First-principles data

| Crystal | Symmetry | System | Method | Remark | Highest optical phonon frequency at Γ [cm^-1] |
|---|---|---|---|---|---|
| trigonal Co2AgAl | P3m1 | +2% uniaxial strain along [1-100], other dimensions held | DFT-r2SCAN | without LO-TO splitting | 319 |
| orthorhombic InGa6As5Sb2 | Imm2 | -2% biaxial strain in the (001) plane | PET-OMAD-S (machine-learned potential) | without LO-TO splitting | 263 |